Computed values

- monoclinic VPaTlO5 (space group C2/c): DFT (r2SCAN) site moments (Pa) 0.08 μB, site moments (V) 0.67 μB
- tetragonal AlCo4Ti3 (space group P4/mmm): DFT (r2SCAN) site moments (Co) 1.21 μB
- tetragonal Al4MgLa5 (space group P4/mmm): DFT (r2SCAN) site moments (Mg) 0.05 μB
- trigonal NpAgLiCl6 (space group P-31c): r2SCAN+U site moments (Np) 2.89 μB
- tetragonal AlNi14Ge (space group P4/mmm): DFT (r2SCAN) site moments (Al) -0.04 μB
- cubic RuNiSr2O6 (space group Fm-3m): r2SCAN+U site moments (Ni) 1.73 μB, site moments (Ru) 1.11 μB, site moments (O) 0.10 μB
- orthorhombic Pt6NiFe2 (space group Fmmm): DFT (r2SCAN) site moments (Fe) 3.45 μB, site moments (Ni) 0.97 μB
- trigonal TiNpCdO6 (space group P-31c): r2SCAN+U site moments (Np) 1.05 μB, site moments (O) -0.05 μB